DFT results

We ran ωB97M-V//ωB97X-D3(BJ) on loss of neutral CO from Co(CO)(NO)(PF3)⁻ to form Co(NO)(PF3)⁻ in the gas phase (remark: not checked against measurements; spin-contaminated) and found that its fragmentation energy at 0 K is 1.49 eV. We ran rev-vdW-DF2 on intralayer interstitial Mn in free-standing monolayer WSe2 (2H phase) (remark: the same atoms are lower as another defect; not checked against measurements) and found that its neutral formation energy referenced to α-Mn is 3.50 eV. When the gas-phase reaction WF6 + cyclo[NHSiH2NHSiH2] → W(cyclo[NSiH2NHSiH2])F5 + HF (second reactant: a molecular model of a silazane ring of two Si; surface modeled: silicon nitride) is calculated with r2SCAN-D4//ωB97X-D3(BJ) (remark: not checked against measurements; a structure keeps a stray imaginary mode), the molar reaction enthalpy ΔrH at T = 298 K is 27.4 kJ mol⁻¹. We ran r2SCAN ΔSCF on a Zn atom (neighbours O at 1.92, 1.94, 1.99 and 2.10 Å; nearest metal In at 3.04 Å; 2.48 Å from the defect) at interstitial H (charge +1; as a hydroxyl; nearest metals Zn at 2.5 Å, Zn at 2.6 Å, In at 2.8 Å, Zn at 2.9 Å and Zn at 3.0 Å) in amorphous In-Ga-Zn oxide (In:Ga:Zn = 2:1:2) (remark: not checked against measurements; a learned potential made the glass; without the cell's charged background, about 0.2 eV higher per unit of positive charge) and found that its Zn 2p chemical shift in binding energy, referenced to the average of all Zn sites in the defect-free film is 0.22 eV. We ran r2SCAN meta-GGA on an O atom (bonded to 3 In and 1 Ga at 1.88 to 2.35 Å) in amorphous 3:2:1 indium-gallium-zinc oxide (pristine structure from quench run 1) (remark: such values missed their lab check; a learned potential made the glass) and found that its C_Q(¹⁷O) is 1.68 MHz and its quadrupolar asymmetry parameter ηQ is 0.78. When In interstitial in a-SiOCN with 11% H (charge 0 e, most stable site in each amorphous cell, cell-averaged) is calculated with r2SCAN meta-GGA (remark: this method missed its lab check; the glass is a bond-switching model), the nearest-neighbour distance from In is 2.56 Å. When N on O's site in alpha-Al2O3 in R-3c (charge -1, C2 symmetry, atom: the defect's N, with 4 Al as neighbours) is calculated with r2SCAN meta-GGA, the Einstein frequency along the stiffest axis (all other atoms fixed) is 865 1/cm, the Einstein wavenumber along the intermediate principal axis (all other atoms fixed) is 776 1/cm and the Einstein-oscillator wavenumber ν̃_E for one atom vibrating along its axis of smallest force constant in an otherwise rigid lattice is 568 1/cm. We ran HSE06 hybrid DFT on Mn on Ti's site in anatase TiO2 in I41/amd (in its lowest form at each charge) (remark: not checked against measurements) and found that its charge-state -1 relaxation volume, Fermi level pinned to the valence band edge is 1.6 Å³ and its charge-state -1 relaxation volume, Fermi level pinned to the conduction band edge is 1.8 Å³.